compound	symmetry	case	theory	electron work function [eV]
CaMg2Y3(110) surface	P4/mmm, tetragonal	t_film = 5.3 Å	HSE06	3.21